Simulation summary

[HSE06] cubic BaZrO3 (Pm-3m): E_f = -3.42 eV/atom; vs experimental value: formation enthalpy -1779.5 kJ/mol (298 K)
[r2SCAN] BaCa2Lu2O6 (Cmcm): net magnetization = 0.00 Bohr magnetons per atom